Q: What does LAK on r2SCAN geometries give for a Zn atom (neighbours O at 1.93, 2.02, 2.02 and 2.03 Å; nearest metal In at 2.94 Å; 2.39 Å from the defect) at an O vacancy (charge +2; the missing O was bonded to 2 Ga and 1 Zn; nearest metals Ga at 2.3 Å, Zn at 2.4 Å, Ga at 2.4 Å, Ga at 3.1 Å and In at 3.5 Å) in glassy InGaZnO4 (remark: such values missed their lab check; a learned potential made the glass)?
A: The nuclear quadrupole coupling constant C_Q of ⁶⁷Zn is 37.4 MHz and the EFG asymmetry parameter η is 0.24.

Q: What does r2SCAN+rVV10 give for the reaction O-H* + SiH2(NHtBu)2 → O-SiH(NHtBu)2* + H2 (first ligand exchange) on amorphous SiO2 with 4.1 OH per nm² (1.45 nm² cell) (remark: one patch of a glass that a learned potential made)?
A: The zero-point correction to the barrier height measured from the adsorbed reactants is -0.09 eV, the zero-point vibrational energy (ZPVE) correction to the transition state energy with respect to the isolated reactants is -0.06 eV, the ZPE correction to E_ads (before reaction) is 0.03 eV and the zero-point vibrational energy (ZPVE) correction to the energy of reaction, from separated reactants to separated products is -0.20 eV.

Task: estimate the RPBE//rev-vdW-DF2 result for the elementary step CH3CH(CH3)OH* + * → CH3CH(CH3)O* + H* on Mo(110) (remark: not checked against measurements).
Answer: Δ_rE for separately adsorbed species -1.34 eV

Q: What does DFT (PBEsol) give for the band of the bend of OH bonded to two Hf (the lower in wavenumber of 2 such; one mode per cell) at the reacting site before the step O-H* + SiMe3Cl → O-SiMe3* + HCl on hydroxylated monoclinic HfO2(-111) with terminal and bridging OH densities of 2.3 and 2.3 nm⁻² respectively (1.3 nm² cell) (remark: not checked against measurements; rough, from few k-points)?
A: The IR intensity per cell summed over both in-plane directions is 150 km/mol.

Task: estimate the r2SCAN+rVV10//rev-vdW-DF2 result for the elementary step N2H4* + * → NH2NH* + H* on Ru(10-15) (remark: the same calculation in rev-vdW-DF2 missed its lab check).
Answer: E_TS − E_IS, with the adsorbed reactant as initial state 0.74 eV and saddle-point energy with respect to the gaseous reactant -1.50 eV

Q: What does rev-vdW-DF2 give for the reaction Mo(HBr)(NH2)Br3* → Mo(NH2)Br3* + HBr* on Mo/N-terminated β-Mo2N(001) (remark: this method puts whole depositions too far uphill)?
A: The Δ_rE for separately adsorbed species is -0.18 eV.

Task: estimate the r2SCAN ΔSCF on r2SCAN+rVV10 geometries result for a surface Ge atom (bonded to H and 2 Ge, and to Br of the adsorbate; level with the adsorbate-free surface's top heavy atom) beside reacted Br2 (split into Br (on Ge) and Br (on Si)) on Si0.5Ge0.5(100)-(2×1), with one H on each dimer atom (coverage 0.82 per nm²) (remark: its lab check passed, but had no case like this; one random arrangement of the alloy; a 3p hole stands in for the 3d one; other products may be lower).
Answer: Ge 3d5/2 XPS binding energy referred to the vacuum level of the surface before adsorption and calibrated to a single measured peak 34.37 eV, Ge 3d5/2 CLS relative to the substrate component 0.74 eV, Ge 3d5/2 XPS shift due to initial-state effects, measured from the substrate's own peak 0.42 eV and screening component of the substrate-referenced germanium 3d5/2 binding-energy shift 0.32 eV

Task: estimate the r2SCAN+rVV10 result for an N atom (in C12H31N4W; bonded to C and W; one of 2 alike) of reacted W(NtBu)2(NMe2)2 (turned into C12H31N4W (with H from the slab, on O)) on amorphous Al2O3 with 7.2 OH per nm² (coverage 0.45 per nm²) (remark: one small patch, and a learned potential made the glass; the surface is metastable, as it has a lower form; other products may be lower).
Answer: N–C bond length 1.44 Å, N–W bond length 1.76 Å and vertical distance above the highest heavy atom of the adsorbate-free surface 2.3 Å

Q: What does transition-state theory on rev-vdW-DF2//r2SCAN+rVV10 give for the reaction GeCl4(g) + H* → GeCl3* + HCl(g) (exchange with a surface group; the two bonds swap partners) at a surface Si atom on H-covered Si(110) (1.25 nm² cell) (remark: not checked against measurements)?
A: The decadic logarithm of the unimolecular rate constant (s⁻¹) for reaction of the adsorbed complex at 800 °C is 3.4.

Q: What does DD-PBE0 on HSE06 geometries give for a substitutional Cu impurity at the In site (Cu_In) in bixbyite In2O3 (Ia-3, cubic) (charge 0, spin 1, on the In site with 6 O at a mean 2.18 Å, about S6 symmetry, nucleus: In with 6 O at 2.13 to 2.24 Å, 3.81 Å from the atom with the most spin, mean of 6 alike) (remark: the sign means little, as η is near 1)?
A: The e²Qq/h of ¹¹⁵In is 115 MHz.

Q: What does HSE06 on r2SCAN geometries give for an In atom (bonded to 5 O; 3.88 Å from the defect) at interstitial H (charge -1; as a hydroxyl; nearest metals In at 2.4 Å, In at 2.4 Å, In at 2.5 Å, In at 2.9 Å and Ga at 3.0 Å) in amorphous In-Ga-Zn-O (In:Ga:Zn = 4:1:1) (remark: such values missed their lab check, which had only other elements; a learned potential made the glass; metals trap two of the electrons, and in HSE06 such forms are almost never as stable as charge +1; includes a lasting rearrangement of the glass)?
A: The QCC C_Q for In-115 is 140 MHz.

Q: What does PBE0-D3(BJ) on r2SCAN+rVV10 geometries give for one Kr atom in AlN with an amorphous structure (at one cell's lowest site, centred 0.79 Å from the nearest atom of the undisturbed glass, closest contact Kr to Al 2.55 Å) (remark: not checked against measurements; a learned potential made the glass; bonds of the glass change)?
A: The E_sol (vs. free gas, < 0 if bound) is 3.21 eV.

Q: What does ωB97X-D3(BJ) give for gaseous Ta(NEt)F3⁻ (doublet, anion of: (ethylimido)trifluorotantalum)?
A: The stockholder (Hirshfeld) charge on Ta is 0.50 e, the Hirshfeld charge on the ethylimido ligand is -0.50 e, the Hirshfeld q_min(F) is -0.35 e, the maximum Hirshfeld partial charge among the F atoms is -0.32 e, the Hirshfeld spin population on the Ta atom is 0.87 and the Hirshfeld spin population on the ethylimido ligand is 0.03.